Calculated properties

RPBE//r2SCAN+rVV10 run on α-quartz SiO2(10-10) with 7.6 vicinal silanols per nm², reaction O-H* + SiMe3(NMe2) → O-SiMe3* + HNMe2 (first ligand exchange), periodic surface cell, 1.31 nm² (remark: not checked against measurements; other bonds change too) finished: energy change on going from the separated reactants to the separated products = -0.24 eV, energy of reaction from isolated reactants to adsorbed products, before any product desorbs = -0.49 eV, E_des of the gaseous product = 0.25 eV
r2SCAN ΔSCF run on amorphous InGaZnO4 (cooled at 270 K/ps), metal with a share of the trapped electrons at interstitial H (charge -1; with two electrons trapped on metals) (remark: not checked against measurements; a learned potential made the glass; without the cell's charged background, about 0.2 eV higher per unit of positive charge; some sites include a lasting rearrangement of the glass; most sites are probably less stable than at charge +1) finished: ΔE_B(Ga 2p) relative to the Ga average in the defect-free film (mean of 8 sites where the atom is Ga) = -0.31 eV, ΔE_B(Ga 2p) relative to the Ga average in the defect-free film (minimum of 8 Ga sites) = -0.71 eV, maximum ΔE_B(Ga 2p) over 8 Ga-occupied sites, referenced to the mean for Ga in the defect-free film = 0.07 eV